With SevenNet-0 (machine-learned potential), we obtain for A15 Ti3Ir (space group Pm-3n) (remark: doubtful: the cell is unstable against strain in DFT) a K_0 of 175 GPa.
With r²SCAN, we obtain for CaZn (space group No. 221) a K_0 of 37 GPa.
With PBEsol+SOC, we obtain for FeSi2 (space group P6/mmm) a net magnetic moment μ of 0.82 μB per atom.
With GGA-PBEsol, we obtain for Cu3In4Sn (space group No. 99) (remark: doubtful) a DOS near E_F (about ±0.2 eV) of 0.358 states/eV per atom.
Calculations on Ta3NbW2Ru2 (space group No. 25) with r²SCAN+rVV10 yield a cell volume per atom of 16.2 Å³/atom.
Calculations on AlBN2 (space group No. 25) (pressure: 4 GPa) with LDA yield a calculated energy band gap of 2.66 eV.
With optB88-vdW, we obtain for La2Ni4CuSi3 (space group No. 115) a DOS near E_F (about ±0.2 eV) of 0.703 states/eV per atom.
With MS-B86bl, we obtain for CTe2 (space group No. 64) a strong-absorption onset (α = 10 μm⁻¹) of 1.317 eV, a reflectivity at 589 nm of 40.90 %, a refractive index at 589 nm of 3.066, an Im(ñ) at 589 nm of 2.054, a refractive index at 193 nm of 2.077 and an Im(ñ) at 193 nm of 0.847.